At the DFT (PBEsol) level, Co2PdFe (P21/m) shows a density of states within about 0.2 eV of the Fermi level of 1.082 states/eV per atom, a spin polarisation near the Fermi level of -69.74 % and a largest spin moment on one atom of 2.600 μB.

At the DFT (r2SCAN) level, the cobalt copper silicide CoCuSi2 (Pmn21) (in the unit cell of CoAuSi2) shows a density of states within about 0.2 eV of the Fermi level of 0.451 states/eV per atom.

According to rSCAN, Pd2Ni2GeSi3 (Pm) (+3% biaxial strain in the (001) plane, other dimensions held) has a density of states within about 0.2 eV of the Fermi level of 0.284 states/eV per atom.

According to vdW-DF-C09, the barium zirconium ruthenium oxide Ba2ZrRuO6 (P4/mmm) has a density of states within about 0.2 eV of the Fermi level of 0.469 states/eV per atom, a spin polarisation near the Fermi level of 3.35 % and a largest spin moment on one atom of 0.209 μB.

At the LDA (VWN) level, NbWS2Se2 (P3m1) shows a density of states within about 0.2 eV of the Fermi level of 0.465 states/eV per atom.

According to optB86b-vdW, PbSiCSn (R3m) (+2.25% shear strain between [1-100] and [0001]) has a density of states within about 0.2 eV of the Fermi level of 0.356 states/eV per atom and a mean Fermi velocity of 8.094 10⁵ m/s.

At the DFT (PBE) level, the bismuth telluride BiTe (R-3m) (-1% equibiaxial strain in (0001)) shows a density of states within about 0.2 eV of the Fermi level of 0.714 states/eV per atom, an energy relative to the unstrained cell of 1.663 meV/atom and a mean in-plane stress, positive in tension of -0.589 GPa.

At the SCAN level, the molybdenum platinum selenide MoPtSe4 (P-6m2) (at a pressure of 1.5 GPa) shows a density of states within about 0.2 eV of the Fermi level of 0.513 states/eV per atom.

According to revPBE, the zirconium tungsten carbide ZrWC (P3m1) has a density of states within about 0.2 eV of the Fermi level of 0.513 states/eV per atom and a mean Fermi velocity of 2.127 10⁵ m/s.

According to DFT (PBEsol), SiSn (I-4m2) has a density of states within about 0.2 eV of the Fermi level of 0.419 states/eV per atom and a mean Fermi velocity of 12.10 10⁵ m/s.

In the lab, CoPt (CuAuI type, P4/mmm) shows an ordered moment of 1.6 μB (for Co, ordered). According to DFT (PBEsol), Bh-ordered CoPt has a density of states within about 0.2 eV of the Fermi level of 0.966 states/eV per atom, a mean Fermi velocity of 3.819 10⁵ m/s, a spin polarisation near the Fermi level of -62.85 % and a largest spin moment on one atom of 1.933 μB.

According to DFT (PBE), TiPtSiGe (Pmn21) (+3% uniaxial strain along [100], other dimensions held) (remark: doubtful: the average over energy may be far from the value at the Fermi level itself, and can even change the other way) has a density of states within about 0.2 eV of the Fermi level of 0.417 states/eV per atom.

According to DFT (PBE), AlV3O6 (R3) has a density of states within about 0.2 eV of the Fermi level of 0.697 states/eV per atom, a spin polarisation near the Fermi level of 99.72 % and a largest spin moment on one atom of 1.871 μB.

At the DFT (PBE) level, the molybdenum iron gallium carbide Mo3Fe3Ga2C2 (P-4m2) shows a density of states within about 0.2 eV of the Fermi level of 0.818 states/eV per atom, a spin polarisation near the Fermi level of -27.81 % and a largest spin moment on one atom of 1.771 μB.

At the DFT (PBE) level, a 2D sheet of vanadium selenide VSe2 (in the unit cell of SnSe2) shows a density of states within about 0.2 eV of the Fermi level of 1.302 states/eV per atom, a spin polarisation near the Fermi level of 91.47 % and a largest spin moment on one atom of 1.444 μB.

According to DFT (LDA), Sn3SiC2 (P3m1) (in the unit cell of Ge3SiC2) (remark: doubtful) has a density of states within about 0.2 eV of the Fermi level of 0.266 states/eV per atom.

At the DFT (PBE) level, RuCoSi4 (P4/mmm) (at 16 GPa) shows a density of states within about 0.2 eV of the Fermi level of 0.366 states/eV per atom.

According to DFT (r2SCAN), the gold thallium telluride AuTlTe2 (I-4m2) has a density of states within about 0.2 eV of the Fermi level of 0.566 states/eV per atom and a mean Fermi velocity of 5.663 10⁵ m/s.

According to DFT (PBE), TiNbRu4Al2 (R-3m) (+1% biaxial strain in the (0001) plane, other dimensions held) has a density of states within about 0.2 eV of the Fermi level of 0.575 states/eV per atom, an energy relative to the unstrained cell of 4.480 meV/atom and a mean in-plane stress, positive in tension of 4.781 GPa.

At the DFT (PBE) level, the zirconium titanium nitride ZrTiN (Cmmm) (+2% axial strain along [010] at fixed cross-section) shows a density of states within about 0.2 eV of the Fermi level of 0.575 states/eV per atom, an energy relative to the unstrained cell of 6.287 meV/atom and a uniaxial stress, positive in tension of 6.741 GPa.

At the DFT (PBE) level, GeSi3C3Sn (P3m1) shows a density of states within about 0.2 eV of the Fermi level of 0.149 states/eV per atom.

At the PBEsol+SOC level, the yttrium selenide YSe (Fm-3m) (in the unit cell of YTe) shows a density of states within about 0.2 eV of the Fermi level of 0.711 states/eV per atom and a mean Fermi velocity of 6.348 10⁵ m/s.

According to DFT (PBE), the tungsten molybdenum nitride WMo3N4 (P2/m) (ε_[010] = +1%, uniaxial) has a density of states within about 0.2 eV of the Fermi level of 0.442 states/eV per atom, an energy relative to the unstrained cell of 1.428 meV/atom and a uniaxial stress, positive in tension of 4.692 GPa.

At the DFT (LDA) level, Co3GeSi4 (R3) shows a density of states within about 0.2 eV of the Fermi level of 0.615 states/eV per atom.